Computed values

We ran r²SCAN on the (110) surface of YRhPdIn [F-43m] (9.4 Å film) and found that its avg. NN distance r_NN is 2.771 Å, its vertical distance between the film's topmost and bottommost nuclei is 7.273 Å and its shortest interatomic distance is 2.680 Å. We ran HSE on a nitrogen-for-oxygen substitution (site 1 of 3) in cadmium oxide [R3m] (1 of 12 replaced) (remark: doubtful: it includes the strain energy of another functional's geometry) and found that its ΔE_sub is 5.12 eV. We ran r²SCAN on the (11-20) surface plane of SrAuBi [P6_3mc] (7.2-Å-thick slab) and found that its IP is 3.76 eV. We ran r²SCAN on a 2D form of ordered HfS0.5Se1.5 and found that its IP is 6.01 eV. When a neutral tungsten antisite on the platinum site (site 1 of 2) in ordered W0.5Mo2.5Ir2Pt [Pmm2] (48-site supercell) is calculated with r2SCAN+D3(BJ), the electronic density of states near the Fermi level (within about 0.4 eV) is 0.637 states/eV per atom. We ran GGA-PBEsol on the (11-20) surface of Al5P2Sb3 [R3m] (4.2 Å film) and found that its calculated smallest direct gap is 1.800 eV. When ordered Zn0.4Cd0.6Se0.2Te0.8 [P1] is calculated with PET-MAD-S 1.6 (machine-learned potential), the cell volume per atom is 31.1 A^3/atom. When a (100) thin film of SrMnSi (with a thickness of about 10 Å, orientation given in the ordered crystal's own axes) is calculated with GGA-PBEsol, the electronic density of states near the Fermi level (within about 0.2 eV) is 0.676 states/eV per atom, the near-E_F spin polarization is -20.06 % and the highest spin moment of any atom is 2.407 μB. When a copper-for-gold substitution in Mg2Y3Au2AgIn [Cm] (1 of 6 replaced) is calculated with r²SCAN, the electronic density of states near the Fermi level (within about 0.4 eV) is 0.632 states/eV per atom. When F substituting for N (next to 3 Mo and 3 V) in TiVMo2N4 [P-6m2] (1 in 16) is calculated with optB88-vdW, the electronic density of states near the Fermi level (within about 0.4 eV) is 0.449 states/eV per atom. When the (10-10) surface of HfZr2Co3 [P-3m1] (3.8 Å film) is calculated with HISS, the electronic density of states near the Fermi level (within about 0.2 eV) is 0.375 states/eV per atom, the near-E_F spin polarization is 50.82 % and the highest spin moment of any atom is 1.702 μB. We ran WC on Fe6CoPt [P4/mmm] (remark: doubtful: it includes the strain energy of another functional's geometry) and found that its heat of formation is -0.04 eV/atom. We ran GGA-PBEsol on a tin-for-indium substitution in SrIn2P2 [R-3m] (1 of 14 replaced) (remark: doubtful) and found that its ΔE_sub is 0.83 eV. We ran r²SCAN on AgCu5Sn2 [Pmm2] and found that its electronic density of states near the Fermi level (within about 0.4 eV) is 0.243 states/eV per atom. When Tl4InBr5 [I4/m] is calculated with r²SCAN, the heat of formation is -1.01 eV/atom. When the (10-10) surface plane of Y6RuGa2 [P-62m] (13.4-Å-thick slab) is calculated with SevenNet-l3i5 (machine-learned potential), the specific surface energy is 0.77 J/m². When a cobalt-for-magnesium substitution in Mg6Si2N [Fm-3m] (1 of 48 replaced) is calculated with r2SCAN+rVV10, the electronic density of states near the Fermi level (within about 0.4 eV) is 0.352 states/eV per atom, the near-E_F spin polarization is -2.29 %, the net spin magnetic moment per cell is 1.579 μB and the highest spin moment of any atom is 1.701 μB. We ran SevenNet-l3i5 (machine-learned potential) on Cs4CaF5 [I4/m] and found that its bulk modulus K is 15 GPa. We ran GGA-PBEsol on the neutral palladium vacancy (site 1 of 3) in Sr2Pd4Zn3Al [P-4m2] (30-site supercell) and found that its electronic density of states near the Fermi level (within about 0.4 eV) is 0.398 states/eV per atom. When a platinum-for-palladium substitution in palladium diselenide [P2_1/c] (1 of 12 replaced) is calculated with r2SCAN+rVV10 (remark: doubtful: it includes the strain energy of another functional's geometry), the ΔE_sub is -0.02 eV. When the (001) surface plane of PbBrI [Pnma] (10.6-Å-thick slab) is calculated with GW (G₀W₀@r2SCAN), the calculated band gap E_g is 3.73 eV. We ran HSE on the (001) surface plane of Ni8Ga2Sb [C2/m] (5.5-Å-thick slab) and found that its E_vac − E_F is 4.52 eV. When a niobium-for-titanium substitution in Ti2In5 [P4/mbm] (1 of 8 replaced) is calculated with HSE03, the electronic density of states near the Fermi level (within about 0.4 eV) is 0.496 states/eV per atom. When a neutral Sn vacancy in Cs2SnSb2 [C2/c] (30-atom cell, from the pure elements) is calculated with r²SCAN, the E_f is 2.35 eV.